Computed values

Task: estimate the SOGGA result for Sr2TiZrO6 (space group C2/m).
Answer: electron effective mass m* 0.69 m_e

Q: What does r2SCAN+rVV10 give for Ca₃Al₂Se₆ (space group #146)?
A: The electron effective mass m* is 0.31 m_e.

Q: What does r2SCAN give for In₅Al₂Sb₇ (space group #119)?
A: The electron effective mass m* is 0.04 m_e.

Task: estimate the r2SCAN+SOC result for Pt₄Ge₄TeS₃ (space group #146).
Answer: electron effective mass m* 0.44 m_e

Task: estimate the PBEsol result for Al₂Si₂AsP (space group #8) (remark: doubtful).
Answer: electron effective mass m* 0.33 m_e

Task: estimate the LDA result for Ag₃VTe₄ (space group #215) (remark: doubtful).
Answer: electron effective mass m* 1.41 m_e

Q: What does r2SCAN+rVV10+SOC give for BaCaF₄ (space group #141)?
A: The electron effective mass m* is 0.53 m_e.

Task: estimate the r2SCAN result for Sr₄AsSe₂I (space group #10).
Answer: electron effective mass m* 0.39 m_e

Q: What does mTASK give for CaTe3 (space group Aea2)?
A: The electron effective mass m* is 0.35 m_e.

Task: estimate the HLE16 result for SrAcAlO₄ (space group #107).
Answer: electron effective mass m* 0.83 m_e

Q: What does mBJ give for Li3TaTe4 (space group P-43m)?
A: The electron effective mass m* is 1.55 m_e.

Q: What does LDA give for Pb₄SSeTe₂ (space group #166) (remark: doubtful: the gap is so narrow that the bands may be inverted)?
A: The electron effective mass m* is 0.10 m_e.

Task: estimate the PBEsol result for ZrPbO₄ (space group #65).
Answer: electron effective mass m* 0.26 m_e

Task: estimate the PBEsol result for RbK₂Cu₃P₂ (space group #166) (remark: doubtful).
Answer: electron effective mass m* 0.39 m_e

Q: What does r2SCAN+D3(BJ)-ATM give for BaSrO₄ (space group #59) (m/n superlattice, m = 2, n = 2)?
A: The electron effective mass m* is 0.71 m_e.

Q: What does r2SCAN+SOC give for Ag2CdThTe4 (space group P2/m)?
A: The electron effective mass m* is 0.31 m_e.

Task: estimate the r2SCAN result for Cd2AlBiO6 (space group R3).
Answer: electron effective mass m* 0.22 m_e

Q: What does r2SCAN give for In₄AlN₅ (space group #160)?
A: The electron effective mass m* is 0.05 m_e.

Q: What does revTPSS give for Ba₃MgC₄N₈ (space group #166)?
A: The electron effective mass m* is 0.62 m_e.

Task: estimate the r2SCAN result for La2Y2O4TeSe (space group Amm2).
Answer: electron effective mass m* 5.08 m_e

Task: estimate the r2SCAN+SOC result for Fr₂CsRbPt₂H₄ (space group #38).
Answer: electron effective mass m* 0.46 m_e

Q: What does PBEsol give for Pb3SiO6 (space group R-3)?
A: The electron effective mass m* is 2.00 m_e.

Task: estimate the r2SCAN result for BaBi₂Al₂O₇ (space group #155).
Answer: electron effective mass m* 0.86 m_e

Task: estimate the r2SCAN result for Ca₃SrO₄ (space group #65) (remark: doubtful).
Answer: electron effective mass m* 0.56 m_e

Task: estimate the r2SCAN result for Ba₂AgAuO₄ (space group #12).
Answer: electron effective mass m* 0.72 m_e

Q: What does PBEsol give for CdSiBr₆ (space group #148)?
A: The electron effective mass m* is 0.28 m_e.

Q: What does TASK give for SnGeSi₄ (space group #156)?
A: The electron effective mass m* is 0.27 m_e.

Q: What does rVV10 give for AsSCl (space group #11) (remark: doubtful)?
A: The electron effective mass m* is 0.35 m_e.

Q: What does PBEsol give for BeZnS₂ (space group #122)?
A: The electron effective mass m* is 0.39 m_e.

Task: estimate the MS-PBEl result for Ba2TiOS3 (space group Immm) (remark: doubtful).
Answer: electron effective mass m* 0.74 m_e

Task: estimate the r2SCAN result for Cd3Zn3S5Se (space group P3m1).
Answer: electron effective mass m* 0.16 m_e

Q: What does PBEsol give for In2AlGaS4 (space group Cm)?
A: The electron effective mass m* is 0.27 m_e.